Simulation summary

| Compound | Space group | Case | Theory | Remark | Result |
|---|---|---|---|---|---|
| SiC | P63mc | interstitial Ni at the C core of the basal 30° Shockley partial, 4H polytype, Burgers vector 1/3⟨1-100⟩, line along ⟨11-20⟩, glide plane (0001), core structure: glide set, with its core atoms paired along the line, one defect per 12.3 Å of line | r2SCAN | this method missed its lab check in Si; the core shifts or is rebuilt, so it depends on the defects' spacing | dislocation binding energy for a Fermi level 0.44 eV above the valence band maximum, positive if attractive 1.90 eV; dislocation binding energy for a Fermi level 1.85 eV above the valence band maximum, positive if attractive 1.96 eV |
| cubic Si | Fd-3m, #227 | nitrogen replacing silicon at the Frank partial dislocation bordering an inserted extra plane, Burgers vector 1/3⟨111⟩, line along ⟨110⟩, fault plane (111), core structure: 5/7 ring, with every atom fourfold, one defect per 15.4 Å of line | dielectric-dependent r2SCAN hybrid on r2SCAN geometries | the same calculation in r2SCAN missed its lab check | binding energy to the dislocation in charge state 0 (positive = attractive) 2.49 eV |
| cubic GaAs | F-43m, #216 | Zn substituting for Ga at the Ga core of a 90° Shockley partial, Burgers vector 1/6⟨112⟩, line along ⟨110⟩, glide plane (111), core structure: glide set, with the double-period reconstruction, one defect per 16.0 Å of line | r2SCAN | this method missed its lab check in Si; includes the potential of a charged line, which depends on the cell | defect–dislocation binding energy at midgap E_F, q = +1 at the core and q = -1 in the bulk, positive for attraction 0.15 eV; binding energy to the dislocation in charge state -1 (positive = attractive) -0.05 eV |
| cubic Mo | Im-3m, #229 | hydrogen interstitial at an edge dislocation with Burgers vector b = 1/2⟨111⟩, 1/2⟨111⟩(110) slip system, dislocation line along ⟨112⟩, one defect every 7.7 Å along the dislocation | r2SCAN on PBEsol geometries | this method missed its lab check in other metals | dislocation binding energy E_b (E_b > 0 means attraction) 0.74 eV |
| cubic W | Im-3m, #229 | germanium replacing tungsten at the pure screw (1/2)⟨111⟩ dislocation, b = 1/2⟨111⟩, ξ ∥ ⟨111⟩, defect repeated periodically every 8.2 Å along the line | r2SCAN on PBEsol geometries | this method missed its lab check | dislocation binding energy E_b (E_b > 0 means attraction) 0.98 eV |